First-principles data

Q: What does DFT (LDA) give for Sc2SiTe (space group R-3m, No. 166)?
A: The density of states within about 0.4 eV of the Fermi level is 0.269 states/eV per atom.

Task: estimate the TPSS result for Va_{Hf}^{×} in ordered Hf0.5Zr0.5 (space group P-6m2, No. 187) (biaxially strained by +3% in the (0001) plane, cell of 36 atoms).
Answer: density of states within about 0.4 eV of the Fermi level 0.993 states/eV per atom

Task: estimate the DFT-HSE06 result for Zr_{La} (4-fold site) in La5Ru2Sn (space group Fmmm, No. 69) (sublattice concentration 1/20).
Answer: density of states within about 0.4 eV of the Fermi level 0.764 states/eV per atom

Q: What does WC give for TaAlCo4 (space group F-43m, No. 216)?
A: The density of states within about 0.4 eV of the Fermi level is 1.278 states/eV per atom.

Q: What does DFT-HSE06 give for Nb_{Ta}^{×} in TaNbCN (space group P63mc, No. 186) (cell size N_atoms = 32)?
A: The density of states within about 0.4 eV of the Fermi level is 0.256 states/eV per atom.

Task: estimate the optPBE-vdW result for GeSiC (space group Cm, No. 8).
Answer: density of states within about 0.4 eV of the Fermi level 0.112 states/eV per atom

Q: What does HISS give for Va_{Sn}^{×} (site 2 of 2) in La8Sn5Te (space group I-4, No. 82) (cell size N_atoms = 28)?
A: The density of states within about 0.4 eV of the Fermi level is 0.780 states/eV per atom.

Task: estimate the DFT-r2SCAN result for P substituting for As (3-fold site) in Ba2PtAs2 (space group C2/m) (1 in 12).
Answer: density of states within about 0.4 eV of the Fermi level 0.404 states/eV per atom

Task: estimate the DFT-PBEsol result for PdCuAg6 (space group Fmmm, No. 69) (remark: doubtful: it relaxed to a cell whose proportions differ from the given one's by over 8%).
Answer: density of states within about 0.4 eV of the Fermi level 0.321 states/eV per atom

Q: What does DFT-HSE06 give for Ag_{Mg} (next to 4 Mg and 12 Zn) in Mg3IrZn8 (space group P3m1, No. 156) (sublattice concentration 1/9)?
A: The density of states within about 0.4 eV of the Fermi level is 0.208 states/eV per atom.

Task: estimate the HISS result for ZrRu2SiGe (space group I4mm, No. 107).
Answer: density of states within about 0.4 eV of the Fermi level 0.243 states/eV per atom, shear modulus (Hill average) 92.55 GPa, Young's modulus (Hill average) 242.1 GPa, highest zone-centre vibration of the computed cell 456.2 cm⁻¹, energy of mixing from ZrRu2Si2 and ZrRu2Ge2 in the I4/mmm structure -7.130 meV/atom and Poisson's ratio (Hill average) 0.308

Task: estimate the DFT-HSE06 result for La2Ir4Sn3Sb (space group P-4m2, No. 115).
Answer: density of states within about 0.4 eV of the Fermi level 0.348 states/eV per atom

Q: What does DFT-PBEsol give for Co_{Ni} in MnFePt2Ni2 (space group P1, No. 1) (sublattice concentration 1/8)?
A: The density of states within about 0.4 eV of the Fermi level is 1.324 states/eV per atom, the spin polarisation near the Fermi level is -4.33 %, the net spin moment of the cell is 2.447 μB and the largest spin moment on one atom is 2.908 μB.

Q: What does r2SCAN+SOC give for Ca2Pd2Cu (space group Immm, No. 71)?
A: The density of states within about 0.4 eV of the Fermi level is 0.340 states/eV per atom.

Q: What does DFT-r2SCAN give for ScHf3Pt2 (space group Pmc21, No. 26)?
A: The density of states within about 0.4 eV of the Fermi level is 0.524 states/eV per atom.

Q: What does DFT-PBEsol give for WPd2 (space group I4/mmm)?
A: The density of states within about 0.4 eV of the Fermi level is 0.673 states/eV per atom.